* clean ZrN(100), etch step CH3F(g) → CH3 (on 1 Zr) + F (on 1 Zr) (CH3F breaking its C-F bond), surface area of 1.36 nm² per cell: r2SCAN+rVV10 F-C distance at the transition state (a bond that the reaction breaks) 1.69 Å, lower bound on the transition state's imaginary frequency 829 cm-1